DFT results

interstitial O near the interface of SiO2 with the ±c faces of 4H-SiC (0.7 Å into the amorphous SiO2 from interface 1, the Si face, (0001), of 4H-SiC against SiO2, bonded to 1 C + 1 Si at charge +2, bonded to 1 Si at charge -2) was studied in DFT (r2SCAN) (remark: one site in one model; one charge is only metastable; the same calculation in HSE06 missed its lab check), where its (0/-1) charge transition level above the VBM of 4H-SiC equals 3.18 eV, its (0/-2) charge transition level above the VBM of 4H-SiC equals 3.03 eV and its (-1/-2) charge transition level above the VBM of 4H-SiC equals 2.88 eV.